1. Ba6Rh2AsBr3 (C2/m): r²SCAN+rVV10 me* 1.50 m_0
2. triclinic C16H14N4O2 (P-1): r²SCAN+rVV10 me* 26.00 m_0